formula	space group	theory	elastic Debye temperature θ$_{D}$ [K]
In$_{2}$Te$_{5}$	I4/m	DFT-r2SCAN	155.9
Ir$_{2}$ZnAl	P4/mmm	DFT-PBEsol	395.9
TiGeTe$_{4}$	P2$_{1}$2$_{1}$2	MACE-MPA-0 (machine-learned potential)	164.6
ZrNi$_{2}$Cu	P4/mmm	DFT-PBEsol	389.6
ZnCd$_{4}$S$_{4}$Te	I$\bar{4}$	DFT-PBEsol	220.6
MgZn$_{3}$S$_{3}$Te	Amm2	PET-MAD-S 1.6 (machine-learned potential)	303.5
WTa$_{2}$Pt	P4/mmm	DFT (LDA)	285.2
Cd$_{2}$Sn$_{2}$AsP$_{3}$	C2	DFT-PBEsol	266.9
Ba$_{2}$SrAg	P4mm	DFT-HSE06	128.4
MoRh2Zn	P4/mmm	DFT-PBEsol	449.6
Cs$_{2}$Li$_{2}$PtO$_{4}$	C2/m	DFT-PBEsol	301.9
K$_{2}$AuBr$_{3}$Cl	Amm2	PET-MAD-S 1.6 (machine-learned potential)	146.4
Ca$_{2}$YAgSe$_{4}$	P2/m	DFT-PBEsol	272.2
Ca$_{5}$Se$_{4}$Te	I4/m	DFT-HSE06	314.7
K$_{2}$TeSe$_{3}$	Cc	DFT-PBEsol	143.3
Ru$_{2}$PtAl$_{3}$	Cmmm	DFT-PBEsol	490.2